DFT results

[r2SCAN] cubic Ru₂ZrIn [Fm3̄m, No. 225]: C11 = 279 GPa, C12 = 145 GPa, C44 = 89.2 GPa
[r²SCAN+rVV10] monoclinic PtC₁₀N₂H₁₀Cl₄ [C2/m, No. 12]: shortest N–H bond length = 1.03 Å, shortest H–C bond length = 1.08 Å, C–C nearest-neighbor distance = 1.38 Å, shortest Pt–Cl bond length = 2.31 Å